Calculated properties

Task: estimate the PBEsol (partly with r2SCAN force constants) + T-matrix and Boltzmann transport result for V on Si's site in β-Si3N4 in P63/m (charge +1, no free-carrier scattering, 1e20 defects/cm³) (remark: the same calculation in r2SCAN missed its lab check on dopants that give free carriers; the defect's scattering is probably a little low; this method makes the pure crystal's conductivity far too high).
Answer: defect contribution to the mean phonon scattering rate at 2 THz 0.62 ns⁻¹, defect contribution to the mean phonon scattering rate at 3 THz 5.5 ns⁻¹, defect contribution to the mean phonon scattering rate at 4 THz 12 ns⁻¹, defect contribution to the mean phonon scattering rate at 6 THz 98 ns⁻¹, defect contribution to the mean phonon scattering rate at 8 THz 85 ns⁻¹ and defect contribution to the mean phonon scattering rate at 12 THz 69 ns⁻¹